At the LC-ωPBE-D3(BJ)/SMD//B3LYP-D4 with no outer waters level, the aqueous conversion of [Ce(C2H5NO2)(OH)(H2O)5]³⁺ (distorted dodecahedral, singlet, ligand bound by 2 carboxyl O, protonated at amine N) to [Ce(C2H5NO2)(OH)(H2O)6]³⁺ (tricapped trigonal prismatic, singlet, ligand bound by 2 carboxyl O, protonated at amine N) (balanced by liquid water; ligand, in any protonation state: glycinate) (remark: not checked against measurements) shows a change in standard Gibbs free energy at 25 °C of 11.2 kJ mol⁻¹.
According to LC-ωPBE-D3(BJ)/SMD//B3LYP-D4 with no outer waters, the aqueous conversion of [VO2(C4H4O6)(H2O)]⁻ (distorted trigonal bipyramidal, singlet, ligand bound by 1 alcohol O and 1 carboxyl O, protonated at alcohol O and carboxyl O) to [VO(C4H4O6)(OH)2]⁻ (trigonal bipyramidal, singlet, ligand bound by 1 alcohol O and 1 carboxyl O, protonated at alcohol O and carboxyl O) (balanced by liquid water; ligand, in any protonation state: L-tartrate) (remark: not checked against measurements) has a change in standard Gibbs free energy at 25 °C of 6.5 kJ mol⁻¹.
At the LC-ωPBE-D3(BJ)/SMD//B3LYP-D4 with no outer waters level, the aqueous conversion of [Ni(C3H5O3)(H2O)4]⁺ (octahedral, triplet, ligand bound by 1 alcohol OH and 1 carboxyl O, protonated at coordinated alcohol O) to [Ni(C3H5O3)(H2O)5]⁺ (octahedral, triplet, ligand bound by 1 carboxyl O, protonated at alcohol O) (balanced by liquid water; ligand, in any protonation state: L-lactate) (remark: not checked against measurements) shows a change in standard Gibbs free energy at 25 °C of 13.4 kJ mol⁻¹.
According to ωB97M-V/SMD//B3LYP-D4 with no outer waters, the aqueous conversion of [Co(CH3S)(H2O)5]⁺ (octahedral, quartet, ligand bound by 1 thiol S) to [Co(CH3S)(H2O)4]⁺ (trigonal bipyramidal, quartet, ligand bound by 1 thiol S) (balanced by liquid water; ligand, in any protonation state: methanethiolate) (remark: not checked against measurements) has a change in standard Gibbs free energy at 25 °C of 5.4 kJ mol⁻¹.
At the PBE0-D3(BJ)/SMD//B3LYP-D4 with no outer waters level, the aqueous conversion of [In(C3H4N2)(OH)(H2O)4]²⁺ (octahedral, singlet, ligand bound by 1 ring N, protonated at ring N) to [In(C3H4N2)(OH)(H2O)5]²⁺ (pentagonal bipyramidal, singlet, ligand bound by 1 ring N, protonated at ring N) (balanced by liquid water; ligand, in any protonation state: imidazole) (remark: not checked against measurements) shows a change in standard Gibbs free energy at 25 °C of 20.1 kJ mol⁻¹.
At the r2SCAN-D4/SMD//B3LYP-D4 with no outer waters level, the aqueous conversion of [MoO2(HPO4)(H2PO4)(OH)(H2O)]²⁻ (distorted octahedral, singlet, ligand bound by 2 phosphoryl O, protonated at phosphoryl O ×3) to [MoO2(HPO4)(H2PO4)(OH)]²⁻ (square pyramidal, singlet, ligand bound by 2 phosphoryl O, protonated at phosphoryl O ×3) (balanced by liquid water; ligand, in any protonation state: phosphate) (remark: not checked against measurements) shows a change in standard Gibbs free energy at 25 °C of 3.7 kJ mol⁻¹.
At the ωB97M-V/SMD//B3LYP-D4 with 12 explicit outer waters and a learned potential's vibrations level, the aqueous conversion of [Y(C5H7O2)(H2O)6]²⁺ (dodecahedral, singlet, ligand bound by 2 carbonyl O) to [Y(C5H7O2)(H2O)7]²⁺ (capped square antiprismatic, singlet, ligand bound by 2 carbonyl O) (balanced by liquid water; ligand, in any protonation state: acetylacetonate) (remark: not checked against measurements; unsure by about 10 kJ/mol) shows a change in standard Gibbs free energy at 25 °C of 10.0 kJ mol⁻¹.
According to ωB97M-V/SMD//B3LYP-D4 with 12 explicit outer waters and a learned potential's vibrations, the aqueous conversion of [TaF5(H2O)2] (capped trigonal prismatic, singlet) to [TaF5(H2O)] (octahedral, singlet) (balanced by liquid water) (remark: not checked against measurements; unsure by about 10 kJ/mol) has a change in standard Gibbs free energy at 25 °C of 9.0 kJ mol⁻¹.
At the PBE0-D3(BJ)/SMD//B3LYP-D4 with no outer waters level, the aqueous conversion of [Al(H2P2O7)(H2O)5]⁺ (octahedral, singlet, ligand bound by 1 phosphoryl O, protonated at phosphoryl O ×2) to [Al(H2P2O7)(H2O)4]⁺ (octahedral, singlet, ligand bound by 2 phosphoryl O, protonated at phosphoryl O ×2) (balanced by liquid water; ligand, in any protonation state: pyrophosphate) (remark: not checked against measurements) shows a change in standard Gibbs free energy at 25 °C of -17.3 kJ mol⁻¹.
At the PBE0-D3(BJ)/SMD//B3LYP-D4 with no outer waters level, the aqueous conversion of [Ga(C2H7NO)(C2H8NO)(OH)(H2O)2]³⁺ (octahedral, singlet, ligand bound by 2 alcohol OH and 1 amine N, protonated at amine N and coordinated alcohol O ×2) to [Ga(C2H8NO)2(OH)2(H2O)2]³⁺ (octahedral, singlet, ligand bound by 2 alcohol OH, protonated at amine N ×2 and coordinated alcohol O ×2) (balanced by liquid water; ligand, in any protonation state: ethanolamine) (remark: not checked against measurements) shows a change in standard Gibbs free energy at 25 °C of 24.8 kJ mol⁻¹.
At the r2SCAN-D4/SMD//B3LYP-D4 with no outer waters level, the aqueous conversion of [In(C2H3O2)(H2O)5]²⁺ (octahedral, singlet, ligand bound by 1 carboxyl O) to [In(C2H3O2)(H2O)4]²⁺ (octahedral, singlet, ligand bound by 2 carboxyl O) (balanced by liquid water; ligand, in any protonation state: acetate) (remark: not checked against measurements) shows a change in standard Gibbs free energy at 25 °C of 12.8 kJ mol⁻¹.
At the LC-ωPBE-D3(BJ)/SMD//B3LYP-D4 with no outer waters level, the aqueous conversion of [Ge(C4H4O6)(OH)2(H2O)] (trigonal bipyramidal, singlet, ligand bound by 1 alcohol O and 1 carboxyl O, protonated at alcohol O and carboxyl O) to [Ge(C4H4O6)(OH)2] (tetrahedral, singlet, ligand bound by 1 alcohol O and 1 carboxyl O, protonated at alcohol O and carboxyl O) (balanced by liquid water; ligand, in any protonation state: L-tartrate) (remark: not checked against measurements) shows a change in standard Gibbs free energy at 25 °C of 10.9 kJ mol⁻¹.
According to PBE0-D3(BJ)/SMD//B3LYP-D4 with no outer waters, the aqueous conversion of [TiO(C2H5NO2)(H2O)4]²⁺ (distorted octahedral, singlet, ligand bound by 1 carboxyl O, protonated at amine N) to [Ti(C2H5NO2)(OH)2(H2O)3]²⁺ (octahedral, singlet, ligand bound by 1 carboxyl O, protonated at amine N) (balanced by liquid water; ligand, in any protonation state: glycinate) (remark: not checked against measurements) has a change in standard Gibbs free energy at 25 °C of -10.9 kJ mol⁻¹.
At the PBE0-D3(BJ)/SMD//B3LYP-D4 with no outer waters level, the aqueous conversion of [Hf(SO4)(OH)2(H2O)3] (distorted octahedral, singlet, ligand bound by 1 sulfuryl O) to [Hf(SO4)(OH)2(H2O)4] (dodecahedral, singlet, ligand bound by 2 sulfuryl O) (balanced by liquid water; ligand, in any protonation state: sulfate) (remark: not checked against measurements) shows a change in standard Gibbs free energy at 25 °C of 26.9 kJ mol⁻¹.
According to ωB97M-V/SMD//B3LYP-D4 with 12 explicit outer waters and a learned potential's vibrations, the aqueous conversion of [Pb(OH)2(H2O)2] (seesaw, singlet) to [Pb(OH)2(H2O)] (trigonal pyramidal, singlet) (balanced by liquid water) (remark: not checked against measurements; unsure by about 10 kJ/mol) has a change in standard Gibbs free energy at 25 °C of 2.0 kJ mol⁻¹.
According to PBE0-D3(BJ)/SMD//B3LYP-D4 with no outer waters, the aqueous conversion of [Cu(HO2)(OH)(H2O)3] (square pyramidal, doublet, ligand bound by 1 O, protonated at O) to [Cu(O2)(H2O)] (linear, doublet, ligand bound by 1 O) (balanced by liquid water; ligand, in any protonation state: peroxide) (remark: not checked against measurements) has a change in standard Gibbs free energy at 25 °C of -1.9 kJ mol⁻¹.
At the PBE0-D3(BJ)/SMD//B3LYP-D4 with no outer waters level, the aqueous conversion of [MoF6(H2O)] (capped trigonal prismatic, singlet) to [MoF6(H2O)2] (dodecahedral, singlet) (balanced by liquid water) (remark: not checked against measurements) shows a change in standard Gibbs free energy at 25 °C of 25.0 kJ mol⁻¹.
At the PBE0-D3(BJ)/SMD//B3LYP-D4 with no outer waters level, the aqueous conversion of [In(C2H5O7P2)(OH)(H2O)3]⁻ (octahedral, singlet, ligand bound by 2 phosphoryl O, protonated at alcohol O and phosphoryl O) to [In(C2H5O7P2)(OH)(H2O)2]⁻ (octahedral, singlet, ligand bound by 3 phosphoryl O, protonated at alcohol O and phosphoryl O) (balanced by liquid water; ligand, in any protonation state: 1-hydroxyethane-1,1-diphosphonate) (remark: not checked against measurements) shows a change in standard Gibbs free energy at 25 °C of 21.1 kJ mol⁻¹.
According to r2SCAN-D4/SMD//B3LYP-D4 with no outer waters, the aqueous conversion of [Ti(C2O4)(OH)2(H2O)2] (distorted octahedral, singlet, ligand bound by 2 carboxyl O) to [TiO(C2O4)(H2O)4] (pentagonal bipyramidal, singlet, ligand bound by 2 carboxyl O) (balanced by liquid water; ligand, in any protonation state: oxalate) (remark: not checked against measurements) has a change in standard Gibbs free energy at 25 °C of 32.2 kJ mol⁻¹.
At the PBE0-D3(BJ)/SMD//B3LYP-D4 with no outer waters level, the aqueous conversion of [Al(C6H4O2)(OH)(H2O)3] (octahedral, singlet, ligand bound by 2 phenolic O) to [Al(C6H4O2)(OH)(H2O)2] (trigonal bipyramidal, singlet, ligand bound by 2 phenolic O) (balanced by liquid water; ligand, in any protonation state: catecholate) (remark: not checked against measurements) shows a change in standard Gibbs free energy at 25 °C of -5.3 kJ mol⁻¹.
At the ωB97M-V/SMD//B3LYP-D4 with no outer waters level, the aqueous conversion of [NbO(C2H6O7P2)(OH)(H2O)2] (distorted octahedral, singlet, ligand bound by 2 phosphoryl O, protonated at alcohol O and phosphoryl O ×2) to [Nb(C2H6O7P2)(OH)3(H2O)] (octahedral, singlet, ligand bound by 2 phosphoryl O, protonated at alcohol O and phosphoryl O ×2) (balanced by liquid water; ligand, in any protonation state: 1-hydroxyethane-1,1-diphosphonate) (remark: not checked against measurements) shows a change in standard Gibbs free energy at 25 °C of 12.4 kJ mol⁻¹.
At the PBE0-D3(BJ)/SMD//B3LYP-D4 with no outer waters level, the aqueous conversion of [Ba(C2H3O2)(H2O)7]⁺ (distorted dodecahedral, singlet, ligand bound by 1 carboxyl O) to [Ba(C2H3O2)(H2O)5]⁺ (pentagonal bipyramidal, singlet, ligand bound by 2 carboxyl O) (balanced by liquid water; ligand, in any protonation state: acetate) (remark: not checked against measurements) shows a change in standard Gibbs free energy at 25 °C of -4.4 kJ mol⁻¹.
At the PBE0-D3(BJ)/SMD//B3LYP-D4 with no outer waters level, the aqueous conversion of [Cu(C2F3O2)(H2O)5]⁺ (octahedral, doublet, ligand bound by 1 carboxyl O) to [Cu(C2F3O2)(H2O)3]⁺ (square planar, doublet, ligand bound by 1 carboxyl O) (balanced by liquid water; ligand, in any protonation state: trifluoroacetate) (remark: not checked against measurements) shows a change in standard Gibbs free energy at 25 °C of 15.3 kJ mol⁻¹.
At the ωB97M-V/SMD//B3LYP-D4 with 12 explicit outer waters and a learned potential's vibrations level, the aqueous conversion of [Co(C10H12N2O8)(H2O)]²⁻ (capped trigonal prismatic, quartet, ligand bound by 2 amine N and 4 carboxyl O) to [Co(C10H12N2O8)]²⁻ (octahedral, quartet, ligand bound by 2 amine N and 4 carboxyl O) (balanced by liquid water; ligand, in any protonation state: ethylenediaminetetraacetate) (remark: not checked against measurements; unsure by about 10 kJ/mol) shows a change in standard Gibbs free energy at 25 °C of 25.0 kJ mol⁻¹.
According to LC-ωPBE-D3(BJ)/SMD//B3LYP-D4 with no outer waters, the aqueous conversion of [Y(NH2OH)(H2O)7]³⁺ (square antiprismatic, singlet, ligand bound by 1 O on N, protonated at amine N) to [Y(NH2OH)(H2O)8]³⁺ (tricapped trigonal prismatic, singlet, ligand bound by 1 O on N, protonated at amine N) (balanced by liquid water; ligand, in any protonation state: hydroxylamine) (remark: not checked against measurements) has a change in standard Gibbs free energy at 25 °C of 17.2 kJ mol⁻¹.
According to LC-ωPBE-D3(BJ)/SMD//B3LYP-D4 with no outer waters, the aqueous conversion of [TeF2(OH)2] (seesaw, singlet) to [TeF2(OH)2(H2O)] (square pyramidal, singlet) (balanced by liquid water) (remark: not checked against measurements) has a change in standard Gibbs free energy at 25 °C of 12.4 kJ mol⁻¹.
According to PBE0-D3(BJ)/SMD//B3LYP-D4 with no outer waters, the aqueous conversion of [WO(O2)(OH)2(H2O)2] (distorted pentagonal bipyramidal, singlet, ligand bound by 2 O) to [WO(O2)(OH)2(H2O)] (octahedral, singlet, ligand bound by 2 O) (balanced by liquid water; ligand, in any protonation state: peroxide) (remark: not checked against measurements) has a change in standard Gibbs free energy at 25 °C of -1.8 kJ mol⁻¹.
According to ωB97M-V/SMD//B3LYP-D4 with 12 explicit outer waters and a learned potential's vibrations, the aqueous conversion of [Zr(C3H2O4)2(H2O)4] (square antiprismatic, singlet, ligand bound by 4 carboxyl O) to [Zr(C3H2O4)2(H2O)3] (capped trigonal prismatic, singlet, ligand bound by 4 carboxyl O) (balanced by liquid water; ligand, in any protonation state: malonate) (remark: not checked against measurements; unsure by about 10 kJ/mol) has a change in standard Gibbs free energy at 25 °C of 7.0 kJ mol⁻¹.
At the ωB97M-V/SMD//B3LYP-D4 with no outer waters level, the aqueous conversion of [Ta(C2H3O2)(OH)4(H2O)] (octahedral, singlet, ligand bound by 1 carboxyl O) to [Ta(C2H3O2)(OH)4] (octahedral, singlet, ligand bound by 2 carboxyl O) (balanced by liquid water; ligand, in any protonation state: acetate) (remark: not checked against measurements) shows a change in standard Gibbs free energy at 25 °C of 6.8 kJ mol⁻¹.
At the ωB97M-V/SMD//B3LYP-D4 with 12 explicit outer waters and a learned potential's vibrations level, the aqueous conversion of [Ba(HPO4)(H2O)7] (square antiprismatic, singlet, ligand bound by 1 phosphoryl O, protonated at phosphoryl O) to [Ba(HPO4)(H2O)8] (capped square antiprismatic, singlet, ligand bound by 1 phosphoryl O, protonated at phosphoryl O) (balanced by liquid water; ligand, in any protonation state: phosphate) (remark: not checked against measurements; unsure by about 10 kJ/mol) shows a change in standard Gibbs free energy at 25 °C of 13.0 kJ mol⁻¹.
At the LC-ωPBE-D3(BJ)/SMD//B3LYP-D4 with no outer waters level, the aqueous conversion of [RuF5(H2O)]²⁻ (octahedral, doublet) to [RuF5]²⁻ (square pyramidal, quartet) (balanced by liquid water) (remark: not checked against measurements) shows a change in standard Gibbs free energy at 25 °C of 31.5 kJ mol⁻¹.
According to r2SCAN-D4/SMD//B3LYP-D4 with no outer waters, the aqueous conversion of [VOF3(H2O)2] (distorted octahedral, singlet) to [VOF3(H2O)] (square pyramidal, singlet) (balanced by liquid water) (remark: not checked against measurements) has a change in standard Gibbs free energy at 25 °C of 4.8 kJ mol⁻¹.